Calculated properties

α-cristobalite SiO2(101) with 4.9 single silanols per nm², reaction O-GaEt2* + O3 → O-GaEt(CH2CH2-OOOH)* (oxidant's insertion; following O-H* + GaEt3 → O-GaEt2* + C2H6; the grafted Ga is bonded to one O and one OH of the surface), 1.63 nm² cell by rev-vdW-DF2//r²SCAN+rVV10 (remark: not checked against measurements; an electron probably moves on adsorption; the surface has already gained unpaired spins) => adsorption energy before reaction (negative if bound) -0.82 eV